formula & symmetry & functional & lowest zone-center optical phonon frequency (negative if imaginary) [cm-1] \\
\hline
SrN$_{2}$ & I4/mmm & r²SCAN & 247.5 \\